At the harmonic transition-state theory on rev-vdW-DF2 level, dissociation of adsorbed NHNH into 2 adsorbed NH on Mo(110) (remark: this method missed its lab check on barriers) shows a log10 of the forward rate constant in s⁻¹ at 200 °C of 11.5, a log10 of the forward rate constant in s⁻¹ at 300 °C of 11.9, a log10 of the forward rate constant in s⁻¹ at 400 °C of 12.1, a log10 kb (s⁻¹ per site, unit coverages) at 300 °C of -10.3 and a log10 of the reactive sticking coefficient at 300 °C of 0.0.
At the harmonic transition-state theory on rev-vdW-DF2 level, the decomposition of surface-bound CH3NC(CH3)O to surface-bound CH3C(O)NCH2 and hydrogen adatom on Ru(10-15) (remark: this method missed its lab check on barriers) shows a log10 of the forward rate constant in s⁻¹ at 200 °C of 6.1, a log10 of the forward rate constant in s⁻¹ at 300 °C of 7.3, a log10 of the forward rate constant in s⁻¹ at 400 °C of 8.1 and a log10 kb (s⁻¹ per site, unit coverages) at 300 °C of 5.8.
According to harmonic transition-state theory on optB88-vdW//rev-vdW-DF2, the reaction CH3C(CH)OH* → CH3C(C)OH* + H* on Rh(211) (remark: the same calculation in rev-vdW-DF2 missed its lab check on barriers) has a log10 of the forward rate constant in s⁻¹ at 200 °C of 7.9, a log10 of the forward rate constant in s⁻¹ at 300 °C of 8.8, a log10 of the forward rate constant in s⁻¹ at 400 °C of 9.5 and a log10 kb (s⁻¹ per site, unit coverages) at 300 °C of 6.3.